With GGA-PBEsol, we obtain for Ga3InN4 (P3m1, #156) (-2% uniaxial deformation along [0001]) a mean electron effective mass of 0.12 electron masses.
Calculations on CrWO6 (P21/m, #11) (+3% (001) biaxial strain, out-of-plane dimension fixed) with rev-vdW-DF2 yield a mean electron effective mass of 1.50 electron masses.
With GGA-PBE, we obtain for PbTiSr2O6 (Amm2, #38) (under 12 GPa) a mean electron effective mass of 0.41 electron masses.
Calculations on cotunnite (plumbous chloride) (Pnma, #62) with DFT-LDA (remark: doubtful) yield a mean electron effective mass of 0.83 electron masses.
Calculations on InGaN2 (P3m1) with GGA-PBEsol yield a mean electron effective mass of 0.05 electron masses.
Calculations on SnSi6C7 (R3m, #160) with GGA-PBEsol yield a mean electron effective mass of 0.41 electron masses.
With GLLB-SC, we obtain for SrLi2GeS4 (I-42m, #121) a mean electron effective mass of 0.47 electron masses.
With DFT-LDA, we obtain for a freestanding sheet of HfSSe a mean electron effective mass of 0.34 electron masses.
Calculations on AlBN2 (P3m1) with GGA-PBEsol yield a mean electron effective mass of 0.91 electron masses.
Calculations on Sc2GeHfO7 (Cm, #8) (+2% equibiaxial strain in (001)) with revTPSS (remark: doubtful) yield a mean electron effective mass of 1.54 electron masses.
With GGA-PBE, we obtain for Mg4S2SeTe (P3m1, #156) a mean electron effective mass of 0.23 electron masses.
Calculations on HfZrO4 (hafnium zirconate) (P-4m2, #115) (under 3 GPa) with DFT-LDA yield a mean electron effective mass of 0.75 electron masses.
Experimentally, CdTe (zincblende, F-43m) has an electron mass of 0.11 m_e (300 K). With DFT-LDA, we obtain for wurtzite cadmium(II) telluride (P63mc, #186) a mean electron effective mass of 0.06 electron masses.
With GGA-PBE, we obtain for Hf3ZrO8 (P2/m, #10) (in the ZrTi3O8 lattice) (remark: doubtful) a mean electron effective mass of 0.80 electron masses.
With revPBE, we obtain for Ge4SnSiN8 (R3m, #160) (-0.5% equibiaxial strain in (0001)) a mean electron effective mass of 0.21 electron masses.
With GGA-PBE, we obtain for Ge3HfSn2O9 (P4mm, #99) (in the Ge3HfTi2O9 lattice) a mean electron effective mass of 0.43 electron masses.
Calculations on Sn2HfSiO8 (Cmmm, #65) (+1.5% equibiaxial strain in (001)) with GGA-PBE yield a mean electron effective mass of 0.27 electron masses.
Calculations on MgZn4S5 (R3m) with GGA-PBEsol yield a mean electron effective mass of 0.18 electron masses.
Calculations on SnSiO4 (P-3m1, #164) with GGA-PBE yield a mean electron effective mass of 0.43 electron masses.
Calculations on TiHf4O10 (C2/m, #12) (in the Hf4ZrO10 lattice) with GGA-PBE (remark: doubtful) yield a mean electron effective mass of 2.83 electron masses.
Calculations on Pb5S3Te2 (I-4m2) with GGA-PBE (remark: doubtful) yield a mean electron effective mass of 0.66 electron masses.
Calculations on Se (elemental selenium) (P3221, #154) with r2SCAN+D3(BJ) yield a mean electron effective mass of 0.44 electron masses.
With GGA-PBE, we obtain for Cs3Cl2Br (Immm, #71) (uniaxial strain ∥ [100]: -3.6%, transverse dimensions constant) a mean electron effective mass of 0.40 electron masses.
With rev-vdW-DF2, we obtain for MoWTe4 (P-6m2, #187) a mean electron effective mass of 0.46 electron masses.
With GGA-PBEsol, we obtain for Mg2NaKAs2 (P4mm, #99) (-1.5% equibiaxial strain in (100)) a mean electron effective mass of 0.13 electron masses.
Calculations on MoW3S3Se5 (P3m1, #156) with PBE+D3(BJ) yield a mean electron effective mass of 0.64 electron masses.
With GGA-PBE, we obtain for Mg3PbS4 (R3m, #160) (under 3 GPa) a mean electron effective mass of 0.78 electron masses.
Calculations on TaBiC2 (P63mc, #186) (in the BiVC2 lattice) with GGA-PBE yield a mean electron effective mass of 0.47 electron masses.
Calculations on NbTaLi2O6 (R3, #146) (+1.6% equibiaxial strain in (0001)) with DFT-LDA (remark: doubtful) yield a mean electron effective mass of 1.14 electron masses.
Calculations on monoclinic hafnium(IV) oxide (-1.5% equibiaxial strain in (001)) with GGA-PBEsol yield a mean electron effective mass of 1.25 electron masses.
With PBE+D3(BJ), we obtain for MoWS3Se (Cm, #8) (+1.5% (100) biaxial strain, out-of-plane dimension fixed) a mean electron effective mass of 0.59 electron masses.
With GGA-PBE, we obtain for Zn5Cd2MgS8 (P3m1, #156) a mean electron effective mass of 0.17 electron masses.